Calculated properties

1. Er-doped anatase TiO2 with 1 Er on the Ti sublattice and 1 H at interstitial sites per 16 f.u., lowest arrangement found, stress-free, space group Pm, the ideal anatase cell's axes a ≤ b, single domain at 0 K and fixed strain: PBEsol (remark: the same calculation in r2SCAN+rVV10 missed its lab check) permittivity between fields of ±1 MV/cm (along a) 59.1, polarization induced by 1 MV/cm (along a) 5.14 μC/cm², energy density stored at 1 MV/cm (along a) 2.54 J/cm³
2. perovskite BaZrO3 with 1 Y substituting for Zr and 1 H interstitial per 8 formula units, lowest arrangement found, stress-free, space group P1, pseudocubic axes a ≤ b ≤ c, single domain at 0 K and fixed strain: r2SCAN+rVV10 with PBEsol's Born charges and ε∞ (remark: not checked against measurements; the cell is polar, so this may be a frozen ferroelectric's response) permittivity between fields of ±1 MV/cm (along b) 51.9, polarization induced by 1 MV/cm (along b, in the stiffer sense) 4.45 μC/cm², energy density stored at 1 MV/cm (along b, in the stiffer sense) 2.20 J/cm³, polarization induced by 1 MV/cm (along b, in the softer sense) 4.56 μC/cm², energy density stored at 1 MV/cm (along b, in the softer sense) 2.28 J/cm³
3. 16-formula-unit rock-salt MgO supercell with 2 Zr_Mg and 4 Li_Mg, lowest arrangement found, stress-free, space group C2/m, pseudocubic axes a ≤ b ≤ c, single domain at 0 K and fixed strain: r2SCAN+rVV10 with PBEsol's Born charges and ε∞ (remark: not checked against measurements; r2SCAN+rVV10 misses the rise in permittivity seen in real (Be,Mg)O films) permittivity between fields of ±1 MV/cm (along a) 13.4, polarization induced by 1 MV/cm (along a) 1.10 μC/cm², energy density stored at 1 MV/cm (along a) 0.54 J/cm³
4. Ruddlesden-Popper Ba4Ti3O10, (001) film at 0% biaxial strain, space group Fmm2, the ideal Ruddlesden-Popper cell's axes a ≤ b, single domain at 0 K and fixed strain: r2SCAN+rVV10 with PBEsol's Born charges and ε∞ (remark: this method missed its lab check; the cell is polar, so this may be a frozen ferroelectric's response) permittivity between fields of ±1 MV/cm (normal to the film) 37.9, polarization induced by 1 MV/cm (normal to the film) 3.27 μC/cm², energy density stored at 1 MV/cm (normal to the film) 1.63 J/cm³
5. perovskite CaTiO3 with 1 Nd for Ca and 1 Al for Ti in 8 formula units, one quasi-random cell, stress-free, space group P1, pseudocubic axes a ≤ b ≤ c, single domain at 0 K and fixed strain: r2SCAN+rVV10 with PBEsol's Born charges and ε∞ (remark: this method missed its lab check; the perovskite cell's tilts and polarity may come from its cation order; the cell is polar, so this may be a frozen ferroelectric's response; r2SCAN+rVV10 overestimates undoped CaTiO3's permittivity) permittivity between fields of ±1 MV/cm (along b) 124, polarization induced by 1 MV/cm (along b, in the stiffer sense) 10.89 μC/cm², energy density stored at 1 MV/cm (along b, in the stiffer sense) 4.59 J/cm³, polarization induced by 1 MV/cm (along b, in the softer sense) 10.90 μC/cm², energy density stored at 1 MV/cm (along b, in the softer sense) 4.56 J/cm³
6. rutile TiO2 supercell (16 formula units) with 2 Al and 1 Mo substituting for Ti atoms, lowest arrangement found, stress-free, space group Cm, the ideal rutile cell's axes a ≤ b, single domain at 0 K and fixed strain: r2SCAN+rVV10 with PBEsol's Born charges and ε∞ (remark: this method missed its lab check; functionals disagree on whether it's polar; the cell is polar, so this may be a frozen ferroelectric's response; undoped rutile TiO2 comes out much too soft) permittivity between fields of ±1 MV/cm (along c) 171, polarization induced by 1 MV/cm (along c, in the stiffer sense) 13.80 μC/cm², energy density stored at 1 MV/cm (along c, in the stiffer sense) 6.41 J/cm³, polarization induced by 1 MV/cm (along c, in the softer sense) 16.29 μC/cm², energy density stored at 1 MV/cm (along c, in the softer sense) 7.93 J/cm³
7. Ca-alloyed RP Sr4Ti3O10 (1 Sr → Ca per 2 f.u.), stress-free, space group P1, the ideal Ruddlesden-Popper cell's axes a ≤ b, single domain at 0 K and fixed strain: r2SCAN+rVV10 with PBEsol's Born charges and ε∞ (remark: this method missed its lab check; the cell is polar, so this may be a frozen ferroelectric's response) permittivity between fields of ±1 MV/cm (along a) 142, polarization induced by 1 MV/cm (along a, in the stiffer sense) 12.25 μC/cm², energy density stored at 1 MV/cm (along a, in the stiffer sense) 5.04 J/cm³, polarization induced by 1 MV/cm (along a, in the softer sense) 12.80 μC/cm², energy density stored at 1 MV/cm (along a, in the softer sense) 5.27 J/cm³
8. perovskite BaZrO3 supercell of 8 formula units with 1 Zr replaced by Sc and another 1 by Nb, lowest arrangement found, stress-free, space group C2/m, pseudocubic axes a ≤ b ≤ c, single domain at 0 K and fixed strain: r2SCAN+rVV10 with PBEsol's Born charges and ε∞ (remark: not checked against measurements; its symmetry isn't settled) permittivity between fields of ±1 MV/cm (along b) 64.7, polarization induced by 1 MV/cm (along b) 5.64 μC/cm², energy density stored at 1 MV/cm (along b) 2.74 J/cm³
9. perovskite BaZrO3 with 1 Sc substituting for Zr and 1 H interstitial per 8 formula units, lowest arrangement found, stress-free, space group Pm, pseudocubic axes a ≤ b ≤ c, single domain at 0 K and fixed strain: LDA (remark: not checked against measurements) permittivity between fields of ±1 MV/cm (along b) 46.6, polarization induced by 1 MV/cm (along b, in the stiffer sense) 4.02 μC/cm², energy density stored at 1 MV/cm (along b, in the stiffer sense) 1.99 J/cm³, polarization induced by 1 MV/cm (along b, in the softer sense) 4.05 μC/cm², energy density stored at 1 MV/cm (along b, in the softer sense) 2.02 J/cm³